formula	theory	remark	result
single Mo adatom on Ta(110) with 0.25 ML Ir substituted into the top layer	r²SCAN+rVV10	the added element's arrangement is assumed	nearest-neighbour distance to Ir at the preferred adsorption site 2.45 Å; z_ad − z_top(clean) at the lowest-energy site 1.32 Å; Bader charge at the lowest-energy site -0.30 e; adatom spin moment magnitude (Hirshfeld) at the preferred adsorption site 0.00 Bohr magnetons
single Rh adatom on a pseudomorphic Ir bilayer on Rh(111)	PBEsol	the added element's arrangement is assumed	nearest-neighbour distance to Ir at the preferred adsorption site 2.48 Å; z_ad − z_top(clean) at the lowest-energy site 1.95 Å; Bader charge at the lowest-energy site 0.09 e; adatom spin moment magnitude (Hirshfeld) at the preferred adsorption site 0.00 Bohr magnetons; energy cost of moving from the fcc to the hcp hollow -0.010 eV
individual W atom on the (100) surface of Ir	r²SCAN+rVV10	-	d_min(adatom–Ir) at the saddle point of the lowest-energy hopping path 2.26 Å; height above the topmost atom of the clean surface at the saddle point of the lowest-barrier hop 1.76 Å; Bader charge at the saddle point of the lowest-barrier hop 0.78 e; unsigned Hirshfeld spin moment of the adatom in the transition state for the easiest hop 0.00 Bohr magnetons
single Mo adatom on one pseudomorphic layer of Ir grown on Ru(0001)	r²SCAN+rVV10	the added element's arrangement is assumed	nearest-neighbour distance to Ir at the preferred adsorption site 2.35 Å; z_ad − z_top(clean) at the lowest-energy site 1.77 Å; Bader charge at the lowest-energy site 0.81 e; adatom spin moment magnitude (Hirshfeld) at the preferred adsorption site 0.00 Bohr magnetons; energy cost of moving from the fcc to the hcp hollow -0.277 eV
single Ir adatom on 1 ML pseudomorphic Ir/Cu(111)	r²SCAN+rVV10	the added element's arrangement is assumed	d_min(adatom–Ir) at the saddle point of the lowest-energy hopping path 2.46 Å; height above the topmost atom of the clean surface at the saddle point of the lowest-barrier hop 2.09 Å; Bader charge at the saddle point of the lowest-barrier hop -0.02 e; unsigned Hirshfeld spin moment of the adatom in the transition state for the easiest hop 0.00 Bohr magnetons